Simulation summary

crystal & symmetry & theory & remark & mixing enthalpy with respect to P6222 YPO$_{4}$ and P6222 YAsO$_{4}$ [meV atom⁻¹] \\
\hline
Y$_{3}$AsP$_{2}$O$_{12}$ & C222 & r2SCAN & doubtful: the cell and its end members may not have kept one structure & 1.679 \\
Y$_{3}$As$_{2}$PO$_{12}$ & C222 & HSE06 & doubtful: the cell and its end members may not have kept one structure & 1.946 \\